DFT results

compound & symmetry & case & method & remark & result \\
\hline
InGaZnO4 & P2/m, #10 & Zn on the In site, cation-ordered cell, minimum-energy defect configuration for every charge state & hybrid DFT (HSE06) & the supercell may bias an open shell's anisotropy; not checked against measurements & slope of the defect formation energy versus biaxial strain in the (001) plane (tensile positive) for charge state 0 95 meV/%; strain derivative of the defect formation energy under uniaxial tension along [100], charge state 0 15 meV/% \\
alpha-quartz SiO2 & P3221 & Sb on Si's site, net spin 0 μB at charge +1 and 1 μB at charge 0 & HISS & such values missed their lab check & reorganisation energy λ for q = +1, starting at the q = 0 equilibrium geometry 2.30 eV; reorganisation energy λ for q = 0, starting at the q = +1 equilibrium geometry 1.93 eV \\